Within HSE06, BaSrCu₂Sb₂ [Imm2, No. 44] is found to have a formation energy referenced to the P63/mmc phases of BaCuSb and SrCuSb of 8.519 meV per atom.